Simulation summary

When a (111) slab of Ag₃Au (≈9 Å thick, Au → Sn substitution at the outermost Au sites) is calculated with DFT-PBEsol (remark: doubtful), the DOS near EF (about ±0.2 eV) is 0.247 states/eV per atom.
When a (001) slab of B20 AlPt (#198) (7.4 Å thick) is calculated with DFT-r2SCAN, the DOS near EF (about ±0.2 eV) is 0.324 states/eV per atom.
When a (110) slab of bcc W (8.9 Å thick) is calculated with LDA+SOC, the DOS near EF (about ±0.2 eV) is 0.738 states/eV per atom.
When a (010) slab of B27 SiTi (7.3 Å thick) is calculated with PW91, the DOS near EF (about ±0.2 eV) is 0.694 states/eV per atom.
When a (001) slab of Pd₃Ti₂ (#63) (9.3 Å thick) is calculated with rev-vdW-DF2, the DOS near EF (about ±0.2 eV) is 0.958 states/eV per atom.
When Mn2Fe3 (C2/m) is calculated with WC, the DOS near EF (about ±0.2 eV) is 1.621 states/eV per atom.
We ran PBE+D3(BJ) on a 2D form of MoS₄Sn (#8) (number of layers: 2) and found that its DOS near EF (about ±0.2 eV) is 0.341 states/eV per atom.
We ran DFT-PBE on Ni2MnGa (I4/mmm) and found that its DOS near EF (about ±0.2 eV) is 0.476 states/eV per atom, its mean Fermi speed is 4.744 10⁵ m/s, its spin polarisation in the vicinity of the Fermi level is -2.04 % and its maximum local spin moment is 3.331 Bohr magnetons. In the lab, Ni2MnGa (L2_1 austenite, Fm-3m) shows an ordered moment of 3.84 μB (for Mn, neutron diffraction).